Calculated properties

formula, space group, case, method, net magnetic moment μ [μB per atom]
La₂TiFeO₆, P4/mmm, at p = 5 GPa, r2SCAN+rVV10, 0.4